Calculated properties

V₉Ti₂Re (Cmmm), biaxially strained by +2% in the (010) plane; r2SCAN; atomic volume: 14.1 Å³/atom
CdMgSSe (Pmn21); r2SCAN; atomic volume: 25.8 Å³/atom